Simulation summary

1. orthorhombic LaThNi2Cu2 intermetallic in #44, (011) slab: GGA-PBE E_ads(N) from DFT-PBE -1.16 eV